First-principles data

Compound & Symmetry & Case & Method & Remark & Result \\
\hline
BaCaZn & C2/m & - & HSEsol & - & average DOS within approximately ±0.2 eV of the Fermi level 0.936 states/eV per atom \\
GaAuZr & - & (11-20)-cut slab, about 9 Å thick, with Cu for the outermost Au & SOGGA & - & average DOS within approximately ±0.2 eV of the Fermi level 0.938 states/eV per atom \\
AlNi$_2$Mg(110) slab & P4/mmm & 6.1 Å film & GGA-PBEsol & - & average DOS within approximately ±0.2 eV of the Fermi level 0.593 states/eV per atom \\
AlCa$_2$Sr(110) slab & P4/mmm & 5.3 Å film & r²SCAN & - & average DOS within approximately ±0.2 eV of the Fermi level 0.871 states/eV per atom \\
InCuPdTi(110) slab & F-43m & 6.7 Å film & HSE & - & average DOS within approximately ±0.2 eV of the Fermi level 0.633 states/eV per atom \\
FeCo5Al4 & P4/mmm & (110) surface, 8.0 Å film & GGA-PBEsol & - & average DOS within approximately ±0.2 eV of the Fermi level 0.716 states/eV per atom; spin polarization P close to the Fermi level -16.95 %; maximum local spin moment 2.830 μB \\
Bi$_4$Pt$_2$Rh(001) slab & C2/m & 6.1 Å film & GGA-PBEsol & doubtful & average DOS within approximately ±0.2 eV of the Fermi level 0.684 states/eV per atom \\
NiPtTa$_4$(101) slab & P4/mcc & 3.9 Å film & HSE & - & average DOS within approximately ±0.2 eV of the Fermi level 0.777 states/eV per atom \\
Ga$_2$Mn$_2$Si & - & (0001)-cut slab, about 10 Å thick (on the ordered crystal's own axes), with Pb for the outermost Ga & vdW-DF-cx & - & average DOS within approximately ±0.2 eV of the Fermi level 0.554 states/eV per atom; spin polarization P close to the Fermi level -0.81 %; maximum local spin moment 1.980 μB \\
RhSb & - & (001) film, about 10 Å thick, with As for the outermost Sb & TM & doubtful & average DOS within approximately ±0.2 eV of the Fermi level 0.485 states/eV per atom \\
MoRu2Ni & Imm2 & (100) surface, 6.8 Å film & r²SCAN & - & average DOS within approximately ±0.2 eV of the Fermi level 1.337 states/eV per atom \\
CaBa$_5$(010) slab & Amm2 & 8.5 Å film & r²SCAN & - & average DOS within approximately ±0.2 eV of the Fermi level 1.593 states/eV per atom \\